Compound & System & Theory & Remark & Br 3d5/2 core-electron binding energy shift (ΔCEBE) relative to Br bound to Si in an isolated SiBr₄ molecule [eV] \\
\hline
hydroxylated (-111) surface of monoclinic HfO₂ with 2.3 terminal and 2.3 bridging OH groups per nm² & Br atom (bonded to Si, and to 2 Hf of the surface) of intact adsorbed SiBr4, coverage 0.76 per nm² & PBEsol ΔSCF on r2SCAN+rVV10 geometries & not checked against measurements; partly dissociated, with a bond stretched by over 18%; at best metastable, as a reacted form is lower & -2.77 \\